Simulation summary

CdZnGa4O8 (F-43m), +1% uniaxial strain along [001] by DFT (PBEsol) -> strain energy per atom 0.292 meV atom⁻¹, applied uniaxial stress (σ > 0 for tension) 1.004 GPa
K₄ZnP₂ (R3̄m), +4.5% biaxial strain in the (0001) plane, other dimensions held by PET-OMat-S (machine-learned potential) -> strain energy per atom 15.48 meV atom⁻¹, average in-plane stress (tensile positive) 1.408 GPa
HfSnSeS3, sheet, +1.6% uniaxial strain in its plane, at right angles to a shortest lattice vector, other dimensions held by DFT (PBE) -> strain energy per atom 1.634 meV atom⁻¹, uniaxial membrane stress (negative in compression) 0.894 N/m
MgCd₄O₅ (Cm), -1% uniaxial strain along [010] by PET-OMAD-S+D3(BJ) (machine-learned potential) -> strain energy per atom 0.233 meV atom⁻¹, applied uniaxial stress (σ > 0 for tension) -0.513 GPa
Sc₂InN₃ (P3̄m1), +2.4% biaxial strain in the (0001) plane by PET-MAD-S 1.6 (machine-learned potential) -> strain energy per atom 18.16 meV atom⁻¹, average in-plane stress (tensile positive) 9.942 GPa
BaPdNiAs2 (I-4m2), -1% biaxial strain in the (110) plane by MACE-MPA-0 (machine-learned potential) -> strain energy per atom 0.940 meV atom⁻¹, average in-plane stress (tensile positive) -0.694 GPa
2H-CuGaO2 (P63/mmc), -0.5% biaxial strain in the (11-20) plane by PET-OMAD-S (machine-learned potential) -> strain energy per atom 0.653 meV atom⁻¹, average in-plane stress (tensile positive) -1.940 GPa
tetragonal perovskite barium titanium oxide, +1% uniaxial strain along [100], other dimensions held by DFT (PBE) -> strain energy per atom 0.966 meV atom⁻¹, applied uniaxial stress (σ > 0 for tension) 2.460 GPa
As, sheet, +1% biaxial strain in its plane by PET-OMAD-S (machine-learned potential) -> strain energy per atom 1.387 meV atom⁻¹, average in-plane stress σ_2D (+ tensile, − compressive) 0.549 N/m
NiZnGa4 (C2/m), -2.25% biaxial strain in the (001) plane by DFT (PBEsol) (remark: doubtful) -> strain energy per atom 7.892 meV atom⁻¹
LaAgTa₂O₇ (I4̄m2), -3% uniaxial strain along [110] by PET-OMat-S (machine-learned potential) -> strain energy per atom 6.260 meV atom⁻¹, applied uniaxial stress (σ > 0 for tension) -4.394 GPa
InGaAl₂P₄ (Cm), -4.5% biaxial strain in the (001) plane, other dimensions held by PET-OMat-S (machine-learned potential) -> strain energy per atom 53.45 meV atom⁻¹, average in-plane stress (tensile positive) -9.424 GPa
Mo₂SSe₂Te (P3m1), +1.5% biaxial strain in the (0001) plane by DFT-LDA -> strain energy per atom 6.281 meV atom⁻¹, average in-plane stress (tensile positive) 3.262 GPa
HfTeF2 (P4/mmm), +2% biaxial strain in the (001) plane by DFT (PBEsol) -> strain energy per atom 12.06 meV atom⁻¹, average in-plane stress (tensile positive) 4.248 GPa
Cd₂SSe (R3m), -2% biaxial strain in the (0001) plane by DFT (PBEsol) -> strain energy per atom 6.687 meV atom⁻¹, average in-plane stress (tensile positive) -1.886 GPa
antifluorite sodium telluride, +0.8% uniaxial strain along [111] by MACE-MPA-0+D3(BJ) (machine-learned potential) -> strain energy per atom 0.202 meV atom⁻¹, applied uniaxial stress (σ > 0 for tension) 0.262 GPa
cubic perovskite potassium manganese trifluoride (Pm3̄m), +2% biaxial strain in the (001) plane, other dimensions held by PET-OMat-S (machine-learned potential) -> strain energy per atom 5.265 meV atom⁻¹, average in-plane stress (tensile positive) 2.587 GPa
CdMnO₂ (R3̄m), +2.25% biaxial strain in the (0001) plane, other dimensions held by MACE-MPA-0 (machine-learned potential) (remark: not the ground state) -> strain energy per atom 13.32 meV atom⁻¹, average in-plane stress (tensile positive) 7.036 GPa
Hf₃Zr₂N₅ (R3̄m), -1% biaxial strain in the (0001) plane by MACE-MPA-0 (machine-learned potential) -> strain energy per atom 3.156 meV atom⁻¹, average in-plane stress (tensile positive) -4.303 GPa
Ni2AuSn (Cmcm), -2.4% uniaxial strain along [100] by PET-MAD-S 1.6 (machine-learned potential) -> strain energy per atom 0.904 meV atom⁻¹, applied uniaxial stress (σ > 0 for tension) -0.930 GPa
Sr₂TiSnO₆ (Fm3̄m), -2% biaxial strain in the (001) plane by DFT (PBEsol) -> strain energy per atom 12.56 meV atom⁻¹, average in-plane stress (tensile positive) -8.068 GPa
Cd₂SeTe (P3m1), -3% biaxial strain in the (0001) plane by PET-OMat-S (machine-learned potential) -> strain energy per atom 13.39 meV atom⁻¹, average in-plane stress (tensile positive) -2.208 GPa
Sc3InAlN5 (R3m), +2% uniaxial strain along [1-100] by PET-OMat-S (machine-learned potential) -> strain energy per atom 3.974 meV atom⁻¹, applied uniaxial stress (σ > 0 for tension) 5.569 GPa
molybdenum(IV) sulfide, atomically thin sheet, +0.5% uniaxial strain along a shortest lattice vector by Stillinger-Weber (force field) -> strain energy per atom 0.215 meV atom⁻¹, uniaxial membrane stress (negative in compression) 0.492 N/m